At the GGA-PBEsol level, RuGe (R-3m) shows an average volume per atom of 15.9 Å^3/atom. At the MACE-MPA-0 (machine-learned potential) level, Ca6HfSe8 (Fm-3m) shows a Poisson's ratio from the Hill-averaged bulk and shear moduli of 0.228, a polycrystalline longitudinal elastic wave velocity v_l of 4.361 km/s, a S-wave velocity of the polycrystalline material of 2.590 km/s and a Debye temperature from elastic constants of 281.6 K. According to GGA-PBEsol, Nb2ZnC (P6_3/mmc) has an e-ph resistivity at 300 K (I ∥ ab) of 50.16 μΩ·cm, a phonon-induced electrical resistivity in the c direction at 300 K of 52.11 μΩ·cm, an electron-phonon coupling constant λ of 0.333 and an electron mean free path (EMFP) at 300 K of 6.215 nm. At the PBEsol+SOC level, Ti6Co4CuAg (I4/mmm) shows an average DOS within approximately ±0.4 eV of the Fermi level of 1.222 states/eV per atom, a maximum local spin moment of 0.713 μB and a maximum magnitude of the site-projected orbital moment of 0.031 μB. According to GGA-PBEsol, CsPd2H (Fd-3m) has an average volume per atom of 17.9 Å^3/atom. At the DD-RSH-CAM level, GaPS2Se2 (C2) (with the lattice vectors of InPS2Se2) shows a calculated electronic band gap of 3.60 eV. According to r2SCAN meta-GGA, Pb2TiNbO6 (P4/mmm) (-1% equibiaxial strain in (001)) has a lattice constant a of 3.962 angstrom, a cell parameter along the c axis of 8.059 angstrom, a ρ of 8.550 g/cm³, a mean nearest-neighbour (NN) spacing of 2.132 angstrom, a smallest first-neighbour distance of niobium of 1.981 angstrom and a maximum first-shell Nb–neighbour separation r_max of 2.033 angstrom. At the r2SCAN+SOC level, ordered TiMoS0.5Se3.5 (P3m1) shows a calculated electronic band gap of 0.00 eV. At the GGA-PBEsol level, NaIrF6 (R-3m) shows an E_form of -1.84 eV atom⁻¹. According to GGA-PBEsol, CsAu2RhCl6 (R-3) has a calculated direct band gap of 1.290 eV. At the rVV10 level, Bi3SbSe6 (R3m) shows a lowest zone-centre optic mode frequency (negative when imaginary) of 18.90 cm⁻¹. According to GGA-PBEsol, Sr2CdO3 (Immm) (with the lattice vectors of Ca2CdO3) has a calculated direct band gap of 0.456 eV.